{"formula": "low-cristobalite SiO₂(101) (single-silanol coverage: 4.9 nm⁻²)", "case": "band of the symmetric C-H stretch of CH3 bonded to C (2 modes per cell) at the reacting site after the step O-SiMe3* + AlMe2(OiPr) → O-AlMe(OiPr)* + SiMe4 (earlier: SiMe3(NMe2) binds at O-H and loses NMe2 as HNMe2), 1.6 nm² cell", "xc": "DFT (PBEsol)", "remark": "not checked against measurements; the product may have lower forms", "IR intensity per cell with the field normal to the surface [km/mol]": 5.0}
{"formula": "inward diffusion of F at the Si-terminated TaSi2(10-12) surface", "case": "the most weakly bound atom of an adsorbed layer of 9.8 F atoms/nm² (10 per cell), with the others left on the surface, from its most stable site up to 2.15 Å deep to that 2.15 to 4.3 Å deep", "xc": "BEEF-vdW on rescaled rev-vdW-DF2 geometries", "remark": "not checked against measurements; the layer reconstructs the surface, and other reconstructions may be lower; metastable, as a structure with a displaced host atom lies over 1 eV lower; the saddle leads to a state with a displaced host atom; not the effective barrier, as the route passes a lower minimum that would trap the atom", "saddle-point energy relative to the initial site, ZPE not included [eV]": 0.99}
{"formula": "the reaction cyclo[C(CH3)(CHC(CH3)(O))OSi]* → SiOC(CH3)(CHC(CH3)(O))* on Rh(100)", "xc": "r2SCAN+rVV10//rev-vdW-DF2", "remark": "the same calculation in rev-vdW-DF2 missed its lab check; further bonds break past the saddle", "E_a from the adsorbed reactant [eV]": 1.41}
{"formula": "amorphous Ga-Zn oxide (Ga:Zn = 5:1)", "case": "Ga atom (bonded to 5 O; 3.35 Å from the defect) at an O vacancy holding one H (charge -1; as H on metal; the missing O was bonded to 3 Ga; nearest metals Ga at 1.8 Å, Ga at 1.8 Å, Ga at 2.5 Å, Ga at 3.4 Å and Ga at 3.7 Å)", "xc": "LAK on r2SCAN geometries", "remark": "such values missed their lab check; a learned potential made the glass; metals trap two of the electrons", "gallium-71 quadrupolar coupling C_Q [MHz]": 20.4}
{"formula": "hydroxylated monoclinic ZrO2(-111), with 4.5 bridging OH per nm²", "case": "N atom (bonded to 2 H and C, and to Zr of the surface; donating an H bond to O) of intact adsorbed BuNH2, coverage 0.75 per nm²", "xc": "r2SCAN ΔSCF on r2SCAN+rVV10 geometries", "remark": "not checked against measurements; a bond of the surface opens", "core-level N 1s binding-energy shift (relative to N bonded to 2 H and C in gaseous BuNH2) [eV]": -0.65, "initial-state part of the N 1s shift (relative to N bonded to 2 H and C in gaseous BuNH2) [eV]": 1.10, "final-state (screening) part of the N 1s shift (relative to N bonded to 2 H and C in gaseous BuNH2) [eV]": -1.75}
{"formula": "Ir at the Σ5 (310)[001] symmetric tilt grain boundary in bcc Mo", "case": "one solute atom per 0.78 nm²", "xc": "DFT (PBEsol)", "remark": "only its sign in r2SCAN was checked against measurements", "Rice-Wang ΔW_sep per solute, most favorable free-surface site on either side of the fracture (< 0 embrittling) [eV]": -0.16}
{"formula": "amorphous InGaZnO₄ quenched at 270 K/ps", "case": "Ga atom (bonded to 4 O; 3.14 Å from the defect) at an O vacancy with one H 2.3 Å away (charge -1; as H on metal; the missing O was bonded to 2 In and 2 Zn; the metals nearest to the vacant site are Zn at 1.6 Å, In at 1.8 Å, Zn at 1.9 Å, In at 2.3 Å and Ga at 3.4 Å)", "xc": "HSE06 on r2SCAN geometries", "remark": "such values missed their lab check; a learned potential made the glass; it may ionize in a larger cell; metals trap two of the electrons, and in HSE06 such forms are almost never as stable as charge +1", "gallium-71 quadrupolar coupling C_Q [MHz]": 21.0}
{"formula": "bixbyite In2O3", "sg": "Ia-3", "case": "Hg on In's site, on the In site with 6 O neighbours at a mean 2.19 Å, net spin 1 μB at charge 0 and 0 μB at charge -1", "xc": "HSE06 hybrid DFT", "remark": "such energies were too low in their lab check", "classical (Franck-Condon) emission energy for radiative electron capture at charge 0 [eV]": 0.17, "E_abs for electron photoemission to the conduction band from q = -1 (vertical) [eV]": 1.83}
{"formula": "single O atom inserted into amorphous Ru₅₀Ti₅₀", "case": "in one cell, at the most stable site, with nearby atoms Ti 1.94, Ti 1.95, Ti 1.97, Ti 1.98 Å away, without zero-point energy", "xc": "PBEsol on rescaled r2SCAN geometries", "remark": "not checked against measurements; a learned potential made the glass", "incorporation energy per atom at the most stable site (triplet O₂ gas reference) [eV]": -4.42}
{"formula": "oxygen-deficient La-doped rutile TiO₂ (2 Ti-site La and 1 O vacancy in 16 f.u.)", "case": "lowest arrangement found, stress-free, space group P1", "xc": "r2SCAN+rVV10", "remark": "not checked against measurements; the rutile cell is partly reconstructed; the rutile cell can't hold a distortion that may lower it; another form of the cell is lower in this method", "greatest distance of any Ti atom from its ideal site [angstrom]": 0.51}
{"formula": "first transition state of the Si-N bond-breaking wet-etch reaction of Si(NHSiH₃)₂(NH₂)-NHSiH₃ (SiN_x cluster model) with aqueous H₂F₃⁻", "case": "3 further explicit waters, etchant at 1 mol/L, associative path; at this point: Si-F forms", "xc": "B3LYP-D4/C-PCM", "distance between the central Si and the leaving N [angstrom]": 1.741, "magnitude of the imaginary vibrational frequency [cm^-1]": 79, "length of the forming Si–F bond [angstrom]": 2.395, "forming bond–leaving group bond angle [deg]": 177}
{"formula": "(0001) surface of fluorinated α-Al₂O₃, 15.3 F atoms/nm²", "case": "ligand transfer F* + SiCl4 → Cl* + SiFCl3, which hands Cl to a top Al atom (originally bonded to 3 O and 3 F; already with 2 Cl in place of as many F), 1.37 nm² cell", "xc": "ωB97M-V//r2SCAN+rVV10", "remark": "not checked against measurements; a surface atom is also pulled from its site", "energy of reaction from the isolated reactants to the adsorbed products, without desorption [eV]": 1.22}
{"formula": "aqueous H₂O₂/HCl oxidation of the Si-H bond, with Si(SiH₃)₂F-H as a cluster model of silicon", "case": "3 further explicit waters, etchant at 1 mol/L, its parts already together, multistep oxidation", "xc": "ωB97M-V/SMD//B3LYP-D4", "remark": "this method missed its lab check", "reactant-complex free energy at 25 °C, referenced to the free reactants [kJ mol⁻¹]": 10.2, "Gibbs free energy of the intermediate (adduct) relative to the separated reactants at 25 °C [kJ mol⁻¹]": 66.3, "TS2 free energy at 25 °C referenced to infinitely separated reactants (H-O bond making, Si-H and O-O bond breaking) [kJ mol⁻¹]": 114.8, "ΔG(separated reactants → product complex) at 25 °C [kJ mol⁻¹]": -429.0}
{"formula": "Si dangling bond (backed by three Si) with added SH near the interface of SiO2 on Si0.75Ge0.25(001) strained to Si", "case": "0.8 Å into the Si0.75Ge0.25 from interface 2", "xc": "HISS", "remark": "one site in one model; shallow levels aren't counted; a lower structure may be missing; its depth differs with its charge", "charge state stable throughout the band gap of Si₀.₇₅Ge₀.₂₅ [e]": 0.00}
{"formula": "amorphous phase of In-Ga-Zn-O with 2:3:1 cation stoichiometry", "case": "In atom (bonded to 5 O; 3.02 Å from the defect) at an O vacancy holding one H (charge +1; as H on metal; the missing O was bonded to 1 In and 2 Ga; nearest metals Ga at 1.6 Å, In at 2.5 Å, Ga at 2.8 Å, Ga at 2.8 Å and In at 3.2 Å)", "xc": "HSE06 on r2SCAN geometries", "remark": "such values missed their lab check, which had only other elements; a learned potential made the glass; includes a lasting rearrangement of the glass", "C_Q(¹¹⁵In) [MHz]": 180}
{"formula": "the gas-phase ligand exchange SiCl(CH3)3 + SiCl(CH3)3 → SiCl2(CH3)2 + Si(CH3)4", "xc": "PBE0-D3(BJ) on a saddle from the learned potential OrbMol-v2", "remark": "not checked against measurements; DFT didn't confirm this saddle", "electronic energy of the transition state for step 2 of 2 on the singlet pathway relative to the separated reactants [kJ mol⁻¹]": 199.3}